DFT results

Hf<sub>2</sub>ZnC (Cmcm, no. 63), (001) facet, 4.5 Å thick layer; DFT (PBEsol); vacuum work function 3.55 eV
Au<sub>3</sub>GaAl<sub>2</sub> (P2<sub>1</sub>/m, no. 11), neutral native Al interstitial (Al<sub>i</sub>), pure-element reservoirs, 24-atom supercell; SevenNet-l3i5 (machine-learned potential); formation enthalpy 0.49 eV
Ir5Rh4 (Immm), (010) surface, 8.1 Å film; r2SCAN+SOC; density of states within about 0.2 eV of the Fermi energy 1.301 states/eV per atom
La3Ir2 (R-3), Y substituting for La (14-fold site), 1 in 18; DFT (PBEsol); density of states within about 0.4 eV of the Fermi energy 0.792 states/eV per atom